Within GGA-PBEsol, MnYC [P4₂/mmc, No. 131] (remark: not the ground state) is found to have an elastic constant C13 of 51.39 GPa, an elastic constant C33 of 141.7 GPa, an elastic constant C44 of 57.30 GPa, a max. atomic spin moment m_s of 2.031 Bohr magnetons, a Poisson's ratio ν_H in the Hill approximation of 0.241 and a polycrystalline longitudinal sound velocity of 6.043 km s⁻¹.